Calculated properties

formula, symmetry, system, functional, remark, result, measured
Se, "Pm-3m, cubic", at 1.5 GPa, r²SCAN, -, bulk modulus K 84 GPa, Se (P3121) at ambient pressure: bulk modulus 9.097 GPa
Cr1 O6 Pd2, "C2/m, monoclinic", ferromagnetic (001) planes stacked antiferromagnetically, rev-vdW-DF2, -, maximum local spin moment 1.976 μB; ΔE vs. ferromagnetic start 0.86 meV per Cr atom, -
Hf5 Ru3, "P4/mmm, tetragonal", lattice fixed to that of Ti5Ru3, r²SCAN, -, elastic stiffness coefficient c33 471.0 GPa; elastic stiffness coefficient c44 148.7 GPa; ν_VRH 0.314; longitudinal sound velocity v_l (polycrystalline) 5.604 km/s; shear sound speed (polycrystalline) 2.919 km/s; Θ_D (elastic) 394.7 K, -
ordered Ba0.25Ca0.75S, "Cmmm, orthorhombic", -, LDA, doubtful: it includes the strain energy of another functional's geometry, formation enthalpy -2.2 eV per atom, -